First-principles data

cubic FeCoGaSi (F-43m) / r2SCAN, quasi-harmonic to first order / αV/3 at 300 K (r2SCAN) 13.9 10⁻⁶/K / mean αL (r²SCAN, 300–1000 K) 15.0 10⁻⁶/K / mode-averaged Grüneisen parameter at 300 K calculated with the r²SCAN functional 2.30 / r2SCAN thermal pressure coefficient at 300 K 7.77 MPa/K
orthorhombic Dy2Pt4Ga3 (Cmce) / r2SCAN, quasi-harmonic to first order / αV/3 at 300 K (r2SCAN) 12.0 10⁻⁶/K / mean αL (r²SCAN, 300–1000 K) 12.3 10⁻⁶/K / mode-averaged Grüneisen parameter at 300 K calculated with the r²SCAN functional 2.31 / r2SCAN thermal pressure coefficient at 300 K 5.28 MPa/K
HfTiRe2 (Fm-3m) / r2SCAN, quasi-harmonic to first order / αV/3 at 300 K (r2SCAN) 6.5 10⁻⁶/K / mean αL (r²SCAN, 300–1000 K) 7.0 10⁻⁶/K / mode-averaged Grüneisen parameter at 300 K calculated with the r²SCAN functional 1.78
NiSi2P3 (Imm2) / r2SCAN, quasi-harmonic to first order / αV/3 at 300 K (r2SCAN) 4.2 10⁻⁶/K / mean αL (r²SCAN, 300–1000 K) 5.5 10⁻⁶/K / mode-averaged Grüneisen parameter at 300 K calculated with the r²SCAN functional 0.72 / r2SCAN thermal pressure coefficient at 300 K 1.43 MPa/K
PrSbTe (P4/nmm) / r2SCAN+rVV10, quasi-harmonic to first order / αV/3 at 300 K (r2SCAN) 12.1 10⁻⁶/K / mean αL (r²SCAN, 300–1000 K) 12.4 10⁻⁶/K / mode-averaged Grüneisen parameter at 300 K calculated with the r²SCAN functional 1.69 / r2SCAN thermal pressure coefficient at 300 K 2.27 MPa/K
orthorhombic LuFe2B6 (Immm) / r2SCAN, quasi-harmonic to first order / αV/3 at 300 K (r2SCAN) 6.0 10⁻⁶/K / mean αL (r²SCAN, 300–1000 K) 7.7 10⁻⁶/K / mode-averaged Grüneisen parameter at 300 K calculated with the r²SCAN functional 1.18 / r2SCAN thermal pressure coefficient at 300 K 3.70 MPa/K
tetragonal DyPt2Ga2 (P4/nmm) / r2SCAN, quasi-harmonic to first order / αV/3 at 300 K (r2SCAN) 10.6 10⁻⁶/K / mean αL (r²SCAN, 300–1000 K) 11.0 10⁻⁶/K / mode-averaged Grüneisen parameter at 300 K calculated with the r²SCAN functional 2.05 / r2SCAN thermal pressure coefficient at 300 K 4.53 MPa/K
cubic TiW3 (Fm-3m) / r2SCAN, quasi-harmonic to first order / αV/3 at 300 K (r2SCAN) 5.3 10⁻⁶/K / mean αL (r²SCAN, 300–1000 K) 5.7 10⁻⁶/K / mode-averaged Grüneisen parameter at 300 K calculated with the r²SCAN functional 1.64